Simulation summary

low-density non-crystalline InGaZnO4 (mass density 5.53 g/cm³), In atom (with a share of the trapped electrons; neighbours O at 2.15, 2.15, 2.15 and 2.47 Å; nearest metal In at 2.75 Å; 2.03 Å from the defect) at an O vacancy (charge 0; the missing O was bonded to 2 In and 1 Ga; nearest metals In at 1.5 Å, In at 2.0 Å, Ga at 2.9 Å, Ga at 3.2 Å and In at 3.2 Å) by r2SCAN (remark: a learned potential made the glass) → gain of s electrons in the atom's sphere (relative to the same atom without the defect) 0.12